Calculated properties

[GGA-PBE] InAlPSb [No. 25]: arithmetic mean of the Voigt and Reuss shear moduli = 28.97 GPa, polycrystalline Young's modulus (Hill) = 73.68 GPa, Poisson's ratio (Hill) = 0.272, empirically estimated Vickers hardness = 4.375 GPa, longitudinal wave velocity of the polycrystalline aggregate = 4.596 km s⁻¹
[PET-MAD-S 1.6 (machine-learned potential)] TiWAl₆ [No. 65]: arithmetic mean of the Voigt and Reuss shear moduli = 102.2 GPa, polycrystalline Young's modulus (Hill) = 244.5 GPa, Poisson's ratio (Hill) = 0.196, longitudinal wave velocity of the polycrystalline aggregate = 7.072 km s⁻¹, vt (polycrystal) = 4.350 km s⁻¹, Debye temperature from elastic constants = 577.9 K
[GGA-PBE] rocksalt ScN: arithmetic mean of the Voigt and Reuss shear moduli = 158.6 GPa, polycrystalline Young's modulus (Hill) = 377.0 GPa, C11 = 395.5 GPa, C12 = 104.7 GPa, C44 = 168.1 GPa, Poisson's ratio (Hill) = 0.188
[GGA-PBEsol] ZnO [P42/mnm]: arithmetic mean of the Voigt and Reuss shear moduli = 32.37 GPa, polycrystalline Young's modulus (Hill) = 89.81 GPa, C11 = 150.6 GPa, C12 = 105.4 GPa, C13 = 122.6 GPa; vs observed: ZnO (P63mc): Young's modulus = 123.5 GPa (polycrystal, 298 K); ZnO (hexagonal, P63mc): shear modulus = 45 GPa (293 K, polycrystal average from single-crystal data)
[MACE-MPA-0 (machine-learned potential)] MgGeN₂ [No. 160]: arithmetic mean of the Voigt and Reuss shear moduli = 64.12 GPa, polycrystalline Young's modulus (Hill) = 163.9 GPa, C11 = 238.6 GPa, C12 = 75.78 GPa, C13 = 50.35 GPa, C33 = 277.6 GPa
[GGA-PBEsol] NaLaHf₂O₆ [No. 123]: arithmetic mean of the Voigt and Reuss shear moduli = 88.15 GPa, polycrystalline Young's modulus (Hill) = 227.4 GPa, C11 = 348.1 GPa, C12 = 67.55 GPa, C13 = 106.1 GPa
[SevenNet-0+D3(BJ) (machine-learned potential)] HfTiN₂Cl₂ [No. 25]: arithmetic mean of the Voigt and Reuss shear moduli = 26.27 GPa, polycrystalline Young's modulus (Hill) = 65.27 GPa, Poisson's ratio (Hill) = 0.242
[GGA-PBEsol] InGa₂Sb₃ [No. 44], at 1 GPa (remark: doubtful): arithmetic mean of the Voigt and Reuss shear moduli = 25.47 GPa, polycrystalline Young's modulus (Hill) = 65.78 GPa, Poisson's ratio (Hill) = 0.291, longitudinal wave velocity of the polycrystalline aggregate = 3.881 km s⁻¹, vt (polycrystal) = 2.107 km s⁻¹, Debye temperature from elastic constants = 225.5 K
[MACE-MPA-0 (machine-learned potential)] Sr2LaIrO6 [R-3]: arithmetic mean of the Voigt and Reuss shear moduli = 32.43 GPa, polycrystalline Young's modulus (Hill) = 88.94 GPa, C11 = 190.5 GPa, C12 = 98.59 GPa, C13 = 78.31 GPa, C33 = 155.1 GPa
[MACE-MPA-0 (machine-learned potential)] Bi₂InGaO₆ [No. 146]: arithmetic mean of the Voigt and Reuss shear moduli = 41.85 GPa, polycrystalline Young's modulus (Hill) = 113.4 GPa, C11 = 217.5 GPa, C12 = 123.8 GPa, C13 = 95.56 GPa, C33 = 147.1 GPa
[LDA] Sc₂GaAlO₆ [No. 8]: arithmetic mean of the Voigt and Reuss shear moduli = 68.02 GPa, polycrystalline Young's modulus (Hill) = 180.2 GPa, Poisson's ratio (Hill) = 0.325, longitudinal wave velocity of the polycrystalline aggregate = 7.705 km s⁻¹, vt (polycrystal) = 3.922 km s⁻¹
[EAM (force field)] Co5Ag2Cu [P3m1]: arithmetic mean of the Voigt and Reuss shear moduli = 44.31 GPa, polycrystalline Young's modulus (Hill) = 120.6 GPa, C11 = 210.2 GPa, C12 = 127.5 GPa, C13 = 97.62 GPa, C33 = 237.3 GPa
[GGA-PBEsol] ferroelectric orthorhombic ZrO₂: arithmetic mean of the Voigt and Reuss shear moduli = 104.6 GPa, polycrystalline Young's modulus (Hill) = 269.0 GPa, energy relative to the rutile phase = -58.63 meV atom⁻¹, Poisson's ratio (Hill) = 0.286, longitudinal wave velocity of the polycrystalline aggregate = 7.582 km s⁻¹; vs observed: ZrO2 (monoclinic, P21/c): shear modulus = 96.5 GPa; ZrO2 (phase not stated): Young's modulus = 200 GPa (ceramic, in tension), Poisson's ratio = 0.31 (ceramic, sintered), longitudinal speed of sound = 7020 m/s (ceramic, sample density 5.70 g/cm3)
[PET-OMAD-S (machine-learned potential)] B4 MgO: arithmetic mean of the Voigt and Reuss shear moduli = 41.47 GPa, polycrystalline Young's modulus (Hill) = 111.0 GPa, C11 = 192.1 GPa, C12 = 106.2 GPa, C13 = 96.96 GPa, C33 = 111.0 GPa; vs observed: MgO (cubic, Fm-3m): Young's modulus = 320 GPa; MgO (periclase (rocksalt), Fm-3m): shear modulus = 130.2 GPa (298 K, adiabatic)
[SevenNet-l3i5 (machine-learned potential)] Hf2Ni2GeSi3 [Pm] (remark: doubtful: it relaxed to a cell whose proportions differ from the given one's by over 8%): arithmetic mean of the Voigt and Reuss shear moduli = 40.98 GPa, polycrystalline Young's modulus (Hill) = 111.8 GPa
[revTPSS] cubic PbZrO₃ [No. 221]: arithmetic mean of the Voigt and Reuss shear moduli = 82.40 GPa, polycrystalline Young's modulus (Hill) = 212.3 GPa, C11 = 327.1 GPa, C12 = 86.74 GPa, C44 = 63.74 GPa; vs observed: C11 = 180 GPa (cubic perovskite, single crystal, paraelectric phase, just above Tc, slightly clamped, Brillouin light scattering), C44 = 62.6 GPa (cubic perovskite, single crystal, paraelectric phase, close to the antiferroelectric transition temperature, Brillouin light scattering)